DFT results

We ran PBEsol on HSE06 geometries on the complex formed by Fe incorporated on the Ga sublattice and Zn incorporated on the Ga sublattice in monoclinic Ga2O3 (charge 0, spin 2, on the Ga site with 4 O at a mean 1.84 Å and the Ga site with 6 O at a mean 2.00 Å, about C1 symmetry, nucleus: O with 3 Ga at 1.88 to 2.12 Å and 1 Fe at 1.99 Å, 1.99 Å from the atom with the most spin) and found that its isotropic hyperfine interaction with the oxygen-17 nucleus is -8.23 MHz, its ¹⁷O dipolar hyperfine coupling T (A∥ = a_iso + 2T) is -1.56 MHz, its CQ(¹⁷O) is 2.08 MHz and its Voronoi spin population of the atom is 0.049 electrons. We ran r²SCAN on HSE06 geometries on the complex formed by La incorporated on the Zr sublattice and Ta incorporated on the Hf sublattice in ordered Hf0.5Zr0.5O2 (space group Pc, No. 7) (polar orthorhombic phase, Hf and Zr in alternate (001) planes, charge +1, spin 1/2, about C1 symmetry, nucleus: O with 2 Zr at 2.03 to 2.18 Å and 1 Hf at 2.13 Å, 4.56 Å from the atom with the most spin) (remark: a lower, rearranged state exists; in a test radical the isotropic part was over 25% off the all-electron value) and found that its isotropic hyperfine interaction with the oxygen-17 nucleus is -3.88 MHz and its ¹⁷O dipolar hyperfine coupling T (A∥ = a_iso + 2T) is -4.29 MHz. When the complex formed by Ge incorporated on the Zr sublattice and an O-site vacancy in monoclinic ZrO2 (charge +1, spin 1/2, on the O site with 3 Zr at a mean 2.09 Å, about C1 symmetry, nucleus: O with 1 Ge at 2.09 Å and 3 Zr at 2.15 to 2.29 Å, 2.09 Å from the atom with the most spin) is calculated with PBEsol on HSE06 geometries (remark: this charge is never the stable one), the isotropic hyperfine interaction with the oxygen-17 nucleus is -64.2 MHz, the ¹⁷O dipolar hyperfine coupling T (A∥ = a_iso + 2T) is -14.7 MHz, the CQ(¹⁷O) is -2.77 MHz and the Voronoi spin population of the atom is 0.102 electrons. When the complex formed by C incorporated on the O sublattice and Lu incorporated on the Hf sublattice in monoclinic HfO2 (charge +2, spin 1/2, on the O site with 3 Hf at a mean 2.08 Å, about C1 symmetry, nucleus: O with 4 Hf at 2.12 to 2.28 Å, 2.56 Å from the atom with the most spin) is calculated with DD-PBE0 on HSE06 geometries, the isotropic hyperfine interaction with the oxygen-17 nucleus is -9.27 MHz, the ¹⁷O dipolar hyperfine coupling T (A∥ = a_iso + 2T) is -2.73 MHz, the CQ(¹⁷O) is -1.11 MHz and the Voronoi spin population of the atom is 0.021 electrons. When Ta incorporated on the Al sublattice in alpha-Al2O3 (space group R-3c, No. 167) (charge -3, spin 1/2, about C1 symmetry, nucleus: O with 3 Al at 1.75 to 1.89 Å and 1 Ta at 2.10 Å, 2.1 Å from the atom with the most spin) is calculated with DD-PBE0 on HSE06 geometries (remark: this charge is never the stable one), the isotropic hyperfine interaction with the oxygen-17 nucleus is -1.33 MHz, the ¹⁷O dipolar hyperfine coupling T (A∥ = a_iso + 2T) is -7.51 MHz, the CQ(¹⁷O) is 2.60 MHz and the Voronoi spin population of the atom is 0.064 electrons. We ran r²SCAN on HSE06 geometries on the complex formed by Al incorporated on the Ge sublattice and F incorporated on the O sublattice in alpha-quartz GeO2 (space group P3_121, No. 152) (charge -1, spin 1/2, about C1 symmetry, nucleus: O with 2 Ge at 1.73 to 1.79 Å, 1.79 Å from the atom with the most spin, the higher in isotropic coupling's size of 2 such) (remark: this charge is never the stable one; in a test radical the isotropic part was over 25% off the all-electron value) and found that its isotropic hyperfine interaction with the oxygen-17 nucleus is -104 MHz and its ¹⁷O dipolar hyperfine coupling T (A∥ = a_iso + 2T) is -22.7 MHz. When the complex formed by N incorporated on the O sublattice and a Si-on-Hf antisite defect in HfSiO4 (space group I4_1/amd, No. 141) (charge 0, spin 1/2, about Cs symmetry, nucleus: O with 2 Si at 1.66 to 1.80 Å and 1 Hf at 2.48 Å, 2.64 Å from the atom with the most spin, mean of 2 alike) is calculated with DFT-HSE06, the isotropic hyperfine interaction with the oxygen-17 nucleus is -7.72 MHz, the ¹⁷O dipolar hyperfine coupling T (A∥ = a_iso + 2T) is -3.33 MHz, the CQ(¹⁷O) is -5.91 MHz, the nuclear quadrupole coupling asymmetry η is 0.63, the Voronoi spin population of the atom is 0.017 electrons and the Ns↑ − Ns↓ in the atom's PAW sphere is 0.001 electrons.